| formula | space group | theory | remark | alloy formation enthalpy from the Pmmm parent compounds AgScInAl and AgScCdAl [meV per atom] |
|---|---|---|---|---|
| Al4In3CdSc4Ag4 | Immm | r²SCAN-L | doubtful: it includes the strain energy of another functional's geometry | 0.529 |
| Al2InCdSc2Ag2 | Cmmm | r²SCAN-L | doubtful: it includes the strain energy of another functional's geometry | 2.454 |